Calculated properties

When Hf on Al's site in Al4Sb3As (P-43m) (an ordered alloy, with the pure elements as reservoirs) is calculated with rev-vdW-DF2 with HSE06 band edges (remark: not checked against measurements), the midgap formation energy is 1.30 eV and the energetically most favorable charge state, Fermi level halfway between VBM and CBM is 1 e. When the gas-phase protolysis SiH(N(CH3)2)3 + CH3SH → SiH(N(CH3)2)2(SCH3) + HN(CH3)2 is calculated with PBE0-D3(BJ)//ωB97X-D3(BJ), the enthalpy change of the reaction at 298 K is -1.9 kJ/mol. When an In atom (bonded to 5 O; 3.94 Å from the defect) at interstitial H (charge +1; as a hydroxyl; nearest metals Ga at 2.5 Å, Zn at 2.6 Å, Zn at 2.8 Å, In at 2.9 Å and In at 2.9 Å) in amorphous In-Ga-Zn oxide (In:Ga:Zn = 2:3:1) is calculated with LAK on r²SCAN geometries (remark: such values missed their lab check, which had only other elements; a learned potential made the glass), the C_Q(¹¹⁵In) is 210 MHz. We ran r²SCAN on r²SCAN+rVV10 geometries on a surface Ti atom (bonded to 5 N, and to Cl of the adsorbate; 0.1 Å above the adsorbate-free surface's top heavy atom) beside the adsorbed product of the step TiCl4 → TiCl3* + Cl* on clean TiN(100) (θ = 0.86 nm⁻²) (remark: not fully relaxed in its magnetic state; the product may have lower forms) and found that its ground-state Bader charge of Ti is 1.94 e, its final-state partial charge on Ti from Bader analysis, including the charge of the core hole is 1.57 e, its Ti local magnetic moment (spin part, ground state) is 0.00 μB and its site-resolved Ti spin moment after core-hole creation is 0.16 μB.